First-principles data

Crystal; Case; Method; Remark; Result
aqueous cleavage of the Si-C bond of Si(OH)3-C≡CH (a cluster model of a low-k film, as made or after a plasma) by water; 3 further explicit waters, in pure water, associative path; PBE0-D3(BJ)/SMD//B3LYP-D4; "this method missed its lab check; the change with temperature is unreliable"; "log10 of the Eyring rate constant per bond (s⁻¹) in pure water at 80 °C -3.8; log10 of the Eyring rate constant per bond (s⁻¹) in pure water at 160 °C -2.4"
dissociation of NbFCl3⁻ into NbCl3 and F⁻ in the gas phase; -; ωB97M-V//ωB97X-D3(BJ); not checked against measurements; E_diss at 0 K 4.63 eV
TiN(111), with a full layer of O in the places of the next N, and H on one O in three; "C atom (bonded to 3 F and C; one of 2 alike) of intact adsorbed hexafluoroacetylacetone (enol), coverage 1.08 per nm²"; r2SCAN ΔSCF on r2SCAN+rVV10 geometries; "not checked against measurements; an idealized termination; a bond of the surface opens"; "core-level C 1s binding-energy shift (relative to C bonded to 3 F and C in gaseous Hhfac, 1.32, 1.34, 1.35 and 1.54 Å from its heavy neighbours, after adding the adsorbate-free surface's work function) -3.33 eV; initial-state part of the C 1s shift (relative to C bonded to 3 F and C in gaseous Hhfac, 1.32, 1.34, 1.35 and 1.54 Å from its heavy neighbours, after adding the adsorbate-free surface's work function) -1.71 eV; final-state (screening) part of the C 1s shift (relative to C bonded to 3 F and C in gaseous Hhfac, 1.32, 1.34, 1.35 and 1.54 Å from its heavy neighbours, after adding the adsorbate-free surface's work function) -1.62 eV"
gaseous TaCl3(OH)⁻; singlet, anion of: trichloro(hydroxo)tantalum; ωB97X-D3(BJ); -; "shortest center-to-ligand Ta-Cl distance 2.354 angstrom; largest Ta–Cl separation between centre and ligand 2.402 angstrom; Ta–O separation 1.924 angstrom; smallest ∠(Cl–Ta–Cl) 88 degrees; ∠(Cl–Ta–Cl)_max 179 degrees; smallest ∠(Cl–Ta–O) 86 degrees"